Calculations on MoPt₃ (Pmmn) (ε_biax = +0.8% in the (100) plane) with MEAM (force field) yield a volume of 15.0 Å³/atom.